{"compound": "bare monoclinic ZrO2(-111)", "system": "surface Zr atom (bonded to 6 O, and to F of the adsorbate; 1.3 Å below the adsorbate-free surface's top heavy atom) beside reacted SiMe3F (split into C3H9Si (on O) and F (on Zr)), coverage 0.75 per nm²", "method": "r²SCAN+rVV10", "remark": "other products may be lower", "shortest bond length Zr-O [Å]": 2.06, "longest bond length Zr-O [Å]": 2.25, "bond length Zr-F (to the adsorbate) [Å]": 2.06}